Simulation summary

Within DFT (r2SCAN), Bi5Cu4Y2 (space group #139) is found to have an E_f of -0.2 eV atom⁻¹.

CrCu4 (space group #2) was studied in PET-OMat-S (machine-learned potential) (remark: not the ground state), where its ΘD (elastic) equals 361.7 K.

Sr4Te3 (space group #166) ([1-100] axis strained uniaxially by -1.6%) was studied in hybrid DFT (HSE06), where its calculated energy gap equals 0.0 eV.

Within PET-OMat-S (machine-learned potential), Mn4TiV3 (space group #12) is found to have a shear modulus (VRH average) of 95.91 GPa, a VRH Young's modulus of 249.1 GPa, a highest Γ-point phonon frequency of the simulation cell of 332.4 cm-1, a ΔE relative to the Pmmm configuration of -0.068 meV per atom, a ν (Hill average) of 0.299 and an isotropic aggregate VP of 6.829 km s⁻¹.

BaSrZn4O6 (space group C2/m) was studied in rigid-ion Morse (force field) (remark: doubtful: it relaxed to a cell whose proportions differ from the given one's by over 8%), where its mean atomic volume equals 13 Å^3/atom.

Within PET-OMAD-S (machine-learned potential), NaGaW2O8 (space group P-3m1) is found to have an elastic modulus C44 of 18.41 GPa, a ν (Hill average) of 0.291, an isotropic aggregate VP of 3.916 km s⁻¹, a speed of sound (shear waves, polycrystal) of 2.124 km s⁻¹ and a ΘD (elastic) of 288.0 K.

Cu4O6PbSr (space group #12) ([100] axis strained uniaxially by -1.5%) was studied in SevenNet-0 (machine-learned potential), where its total energy per atom referenced to zero strain equals 1.592 meV per atom and its uniaxial stress (+ tensile, − compressive) equals -2.490 GPa.

Within DFT (r2SCAN), Nb3SnS5Se3 (space group P3m1) (at 2 GPa) is found to have a density of states N(E) averaged over approximately EF ± 0.4 eV of 0.475 states/eV per atom.

Co6Ga4LiZn (space group #139) (biaxial ε∥ = -0.5%, (100) plane) was studied in DFT-PBEsol, where its density of states N(E) averaged over approximately EF ± 0.4 eV equals 0.884 states/eV per atom, its total energy per atom referenced to zero strain equals 0.612 meV per atom and its mean in-plane normal stress in the tension-positive convention equals -1.838 GPa.

Within hybrid DFT (HSE06), AlAuMg2Te4 (space group #121) is found to have a mean atomic volume of 32 Å^3/atom.

Within DFT (LDA), Cu4IrTi (space group #216) is found to have a mean atomic volume of 12 Å^3/atom.

Within r²SCAN+D3(BJ), I2SeSr2 (space group #166) is found to have an elastic modulus C13 of 9.19 GPa, an elastic modulus C33 of 23.06 GPa, an elastic modulus C44 of 7.05 GPa and a ν (Hill average) of 0.258.

MgPbSnTe3 (space group #156) ([0001] axis strained uniaxially by -1.5%) was studied in r²SCANh, where its calculated energy gap equals 0.6 eV.

CsO4RbRe (space group #82) was studied in CHGNet 0.3.0+D3(BJ) (machine-learned potential) (remark: without LO-TO splitting), where its highest optical phonon frequency at Γ equals 857 cm-1.

AlCu2Rh2Ti3 (space group #25) (biaxial ε∥ = +2.4%, (001) plane) was studied in DFT (LDA), where its density of states N(E) averaged over approximately EF ± 0.2 eV equals 0.941 states/eV per atom.

In3Ga4P6As (space group R3m) was studied in GFN1-xTB (tight binding), where its mean atomic volume equals 24 Å^3/atom.

Within DFT-PBEsol, Co4FeTa (space group #216) is found to have an E_f of -0.1 eV atom⁻¹.

RuTa (space group #63) was studied in MACE-MPA-0 (machine-learned potential), where its E_f equals -0.2 eV atom⁻¹.

Gd3Pb7 (space group #65) was studied in DFT-PBEsol, where its lowest zone-center optical phonon frequency (negative if imaginary) equals 28.18 cm-1.

A nanosheet of ordered ZrS0.5Se1.5 was studied in rSCAN, where its ionisation energy equals 6.1 eV.

Within DFT-PBEsol, Co6NbTi5 (space group #65) (at 4 gigapascals) is found to have a spin polarization around the Fermi energy of 6.85 % and a highest spin magnetic moment among all atomic sites of 0.721 μB.

A nanosheet of ordered Sb2S1.5Se1.5 was studied in DFT (r2SCAN), where its me* equals 0.24 m_0.

Ta4IrRhAl6 (space group P-3m1) was studied in DFT (r2SCAN), where its ρ_calc equals 10.73 g/cm^3, its mean NN distance equals 2.621 Å, its lattice constant a equals 5.137 Å, its c-axis length equals 7.997 Å and its average of the 16 shortest interatomic distances from the Ta site equals 2.997 Å.

Within hybrid DFT (HSE06), AgMgPd2 (space group #216) is found to have a density of states N(E) averaged over approximately EF ± 0.2 eV of 0.289 states/eV per atom, a Fermi-surface average of vF of 9.383 10⁵ m/s and a relative total energy (P4/mmm phase taken as zero) of 95.90 meV per atom.